Computed values

Cd3ZnS3Se [Pm]
functional: r²SCAN
calculated E$_{g}$^dir: 1.639 eV